Computed values

crystal, symmetry, case, theory, remark, energy of substitution [eV]
Co3Si, P63/mmc, "Ag substituting for Co, 1 in 18", r²SCAN, -, 2.14
GeBi2Te4, R-3m, "P substituting for Te (3-fold site), 1 in 16", r²SCAN+rVV10+SOC, doubtful: it includes the strain energy of another functional's geometry, 1.09
Ga₂SiS, I4̄2d, "indium-for-gallium substitution (In_Ga), sublattice concentration 1/20", r²SCAN, -, 0.26
Pd₅Ag₇Sn₃Sb, Pm, "lead-for-silver substitution (Pb_Ag) (site 6 of 7), sublattice concentration 1/14", SOGGA, doubtful: it includes the strain energy of another functional's geometry, 0.81
NbCoAl₅, P4/mmm, "iridium-for-cobalt substitution (Ir_Co), sublattice concentration 1/4", MACE-MPA-0 (machine-learned potential), -, -0.66
CrB-type ZrSi, -, "lead-for-silicon substitution (Pb_Si), sublattice concentration 1/12", mBEEF, doubtful: it includes the strain energy of another functional's geometry, 2.31
TiMo₃Se₂Te₆, P3m1, "chlorine-for-tellurium substitution (Cl_Te) (site 1 of 6), sublattice concentration 1/18", r²SCAN, doubtful: it includes the strain energy of another functional's geometry, 0.08
AgNCO, P2₁/m, "indium-for-silver substitution (In_Ag), sublattice concentration 1/8", MS-PBEl, doubtful: it includes the strain energy of another functional's geometry, -0.40
SrInP, P3m1, "thallium-for-indium substitution (Tl_In), sublattice concentration 1/9", HSE, doubtful: it includes the strain energy of another functional's geometry, 0.27
B20 PdAl, -, "arsenic-for-aluminum substitution (As_Al), sublattice concentration 1/16", HSE, doubtful, 1.11
Ca₂MnSbO₆, P2₁/m, "zinc-for-manganese substitution (Zn_Mn), sublattice concentration 1/4", r²SCAN+rVV10, not the ground state; doubtful: it includes the strain energy of another functional's geometry, 1.75
MgZrRhIn, F4̄3m, "tantalum-for-zirconium substitution (Ta_Zr), sublattice concentration 1/16", SOGGA, doubtful: it includes the strain energy of another functional's geometry, 1.47
BaSrHfZrO6, P21, "Rb substituting for Ba, 1 in 4", MACE-MPA-0 (machine-learned potential), -, 3.24
TiW7, P-4m2, "Ag substituting for Ti, 1 in 4", HSE, -, 3.20
LiLa2FeO6, R-3, "P substituting for Fe, 1 in 4", r²SCAN, not the ground state, -3.41
FePd₅Au₂, I4/mmm, "manganese-for-iron substitution (Mn_Fe), sublattice concentration 1/4", MACE-MPA-0 (machine-learned potential), -, -0.82